low-density amorphous InGaZnO$_{4}$ (mass density 4.75 g/cm³) containing an H_i defect, structure 7, 168 atoms per cell by HISS (remark: a learned potential made the glass; not checked against measurements) -> (+1/-1) CTL below the CBM (minimum-energy site for each charge, hydridic H only at -1) -0.30 eV, E$_{CBM}$ − ε(+1/-1), each charge state in its own ground-state site 0.21 eV